When W₂B₂Se₅S [P3m1] is calculated with rev-vdW-DF2, the density is 7.41 g/cm³ and the energy above competing phases is 29 meV/atom.
We ran DFT-r2SCAN on Rb2Te5 [C2/m] and found that its electronic permittivity is 11.83.
When PbCaSb₂Br₄ [P2₁/m] is calculated with DFT-HSE06, the theoretical band gap is 1.63 eV.
When olivine YNaGeO₄ is calculated with DFT-r2SCAN, the electronic permittivity is 3.07, the lowest optical vibration at Γ is 76 cm⁻¹, the highest vibration at Γ, with the longitudinal shift is 854 cm⁻¹, the lowest polar vibration is 163 cm⁻¹ and the static birefringence is 0.37.
When CrAlMgO₄ spinel [Imma] is calculated with r2SCAN+U, the electron effective mass is 1.63 m_e.
We ran r2SCAN+rVV10 on LiSiS [P3̄m1] and found that its formation energy is -0.91 eV/atom.
When SO₂ [P4₁2₁2] is calculated with r2SCAN+rVV10, the magnetic moment is 0.00 μB/atom.
When Pt₄Pd₃Ir₃H₂ [P4̄m2] is calculated with DFT-r2SCAN, the magnetic moment is 0.00 μB/atom.